Q: What does r2SCAN+SOC give for Pb5SSe2Te2 (I4mm)?
A: The average electron effective mass is 0.14 m_0.

Q: What does HSE06 hybrid DFT give for HgSb2S2Cl2 (C2/m)?
A: The average electron effective mass is 0.25 m_0.

Q: What does r2SCAN+D3(BJ) give for LuNbS2O2 (C2) (remark: doubtful)?
A: The average electron effective mass is 1.00 m_0.

Task: estimate the GGA-PBEsol result for CuScSi2O6 (R32).
Answer: average electron effective mass 0.79 m_0

Q: What does GGA-PBEsol give for Cs2ThPbS4 (P2/m)?
A: The average electron effective mass is 0.66 m_0.

Task: estimate the DFT-LDA result for LaScAg2F8 (I4/mmm).
Answer: average electron effective mass 0.57 m_0

Q: What does r2SCAN+SOC give for Rb2PdF3Br (Amm2) (remark: doubtful)?
A: The average electron effective mass is 1.57 m_0.

Q: What does HSE06 hybrid DFT give for Sc2AlN3 (P2_1/m) (remark: doubtful)?
A: The average electron effective mass is 0.33 m_0.

Task: estimate the HSE06+D3(BJ) result for SiTeS4 (P2/m).
Answer: average electron effective mass 0.24 m_0

Task: estimate the HSE06 hybrid DFT result for AgAuAlAsS4 (P1) (remark: doubtful: it relaxed to a cell whose proportions differ from the given one's by over 8%).
Answer: average electron effective mass 0.72 m_0

Task: estimate the r2SCAN+D3(BJ)-ATM result for MgMoO4 (P21/c).
Answer: average electron effective mass 3.36 m_0

Q: What does optB88-vdW give for LuNbS4 (P2/c)?
A: The average electron effective mass is 1.15 m_0.